Calculated properties

Formula & Space group & System & Theory & Result \\
\hline
Pt4NbS6Se4 & P3m1 & [11-20] axis strained uniaxially by +1.6% & r2SCAN+rVV10 & DOS within ~0.4 eV of E_F 0.208 states/eV per atom; strain energy per atom 2.207 meV/atom; uniaxial stress (tension positive) 2.198 GPa \\
ZnMgSe2 & R3m & - & sX-LDA & theoretical band gap E_g 2.47 eV \\